Computed values

With DFT (r2SCAN), we obtain for Cu2TiTe3 (C2/m) a reflectivity at 450 nm of 41 %, a reflectivity at 550 nm of 41 %, a reflectivity at 633 nm of 43 % and a reflectivity at 650 nm of 43 %.
Calculations on Sr2CuZn7 (P-4m2, No. 115) with DFT (r2SCAN) yield a reflectivity at 450 nm of 68 %, a reflectivity at 550 nm of 71 %, a reflectivity at 633 nm of 73 % and a reflectivity at 650 nm of 75 %.